Simulation summary

1. ZnMn<sub>3</sub>O<sub>7</sub>·3H<sub>2</sub>O [R-3]: r2SCAN+U+rVV10 ∂E<sub>g</sub>/∂p 13.5 meV/GPa, calculated volumetric deformation potential of the energy gap -1.13 eV, calculated volume deformation potential of the minimum direct band gap -1.18 eV, slope of ln(magnetic moment) vs. ln(volume) 0.24, bulk modulus under hydrostatic loading 83.9 GPa
2. monoclinic LaTi(PO4)2 [No. 5]: r2SCAN+U ∂E<sub>g</sub>/∂p -9.0 meV/GPa, calculated volumetric deformation potential of the energy gap 0.72 eV, calculated volume deformation potential of the minimum direct band gap 0.56 eV, slope of ln(magnetic moment) vs. ln(volume) 0.09, bulk modulus under hydrostatic loading 80.5 GPa
3. C<sub>16</sub>H<sub>28</sub>N<sub>2</sub>O<sub>5</sub> [P1]: r2SCAN+rVV10 ∂E<sub>g</sub>/∂p -61.2 meV/GPa, calculated volumetric deformation potential of the energy gap 0.75 eV, calculated volume deformation potential of the minimum direct band gap 0.91 eV, bulk modulus under hydrostatic loading 12.2 GPa
4. CaB<sub>3</sub>O<sub>6</sub>H [Pna2<sub>1</sub>]: r2SCAN ∂E<sub>g</sub>/∂p 46.3 meV/GPa, calculated volumetric deformation potential of the energy gap -4.85 eV, calculated volume deformation potential of the minimum direct band gap -5.05 eV, bulk modulus under hydrostatic loading 105 GPa
5. SnRhMnO<sub>6</sub> [P4<sub>2</sub>nm]: r2SCAN+U ∂E<sub>g</sub>/∂p 1.4 meV/GPa, calculated volumetric deformation potential of the energy gap -0.33 eV, calculated volume deformation potential of the minimum direct band gap -0.66 eV, slope of ln(magnetic moment) vs. ln(volume) 0.82, bulk modulus under hydrostatic loading 228 GPa
6. ZnCa<sub>3</sub>N [Pm-3m]: r2SCAN ∂E<sub>g</sub>/∂p -11.4 meV/GPa, calculated volumetric deformation potential of the energy gap 0.58 eV, calculated volume deformation potential of the minimum direct band gap -0.01 eV, slope of ln(magnetic moment) vs. ln(volume) -0.12, bulk modulus under hydrostatic loading 51.3 GPa
7. Fe<sub>7</sub>Zn<sub>2</sub>O<sub>12</sub> [I4<sub>1</sub>/amd]: r2SCAN+U ∂E<sub>g</sub>/∂p -20.9 meV/GPa, calculated volumetric deformation potential of the energy gap 3.81 eV, calculated volume deformation potential of the minimum direct band gap 2.00 eV, slope of ln(magnetic moment) vs. ln(volume) 0.06, bulk modulus under hydrostatic loading 183 GPa
8. RhYO<sub>3</sub> [Pnma]: r2SCAN ∂E<sub>g</sub>/∂p 5.3 meV/GPa, calculated volumetric deformation potential of the energy gap -1.06 eV, calculated volume deformation potential of the minimum direct band gap -1.06 eV, bulk modulus under hydrostatic loading 201 GPa
9. Fe<sub>22</sub>Ca<sub>2</sub>O<sub>33</sub> [P1]: r2SCAN+U ∂E<sub>g</sub>/∂p -11.4 meV/GPa, calculated volumetric deformation potential of the energy gap 1.93 eV, calculated volume deformation potential of the minimum direct band gap 1.67 eV, slope of ln(magnetic moment) vs. ln(volume) 0.11, bulk modulus under hydrostatic loading 169 GPa
10. SrPdTeO6 [P312]: r2SCAN ∂E<sub>g</sub>/∂p 19.0 meV/GPa, calculated volumetric deformation potential of the energy gap -1.86 eV, calculated volume deformation potential of the minimum direct band gap -2.05 eV, bulk modulus under hydrostatic loading 97.7 GPa
11. Cr<sub>5</sub>AlSe<sub>8</sub> [F-43m]: r2SCAN ∂E<sub>g</sub>/∂p 8.7 meV/GPa, calculated volumetric deformation potential of the energy gap -0.67 eV, calculated volume deformation potential of the minimum direct band gap -1.22 eV, slope of ln(magnetic moment) vs. ln(volume) 0.35, bulk modulus under hydrostatic loading 77.4 GPa
12. Ba2MgB2S6 [R-3m]: r2SCAN ∂E<sub>g</sub>/∂p -65.5 meV/GPa, calculated volumetric deformation potential of the energy gap 2.60 eV, calculated volume deformation potential of the minimum direct band gap 2.60 eV, bulk modulus under hydrostatic loading 39.6 GPa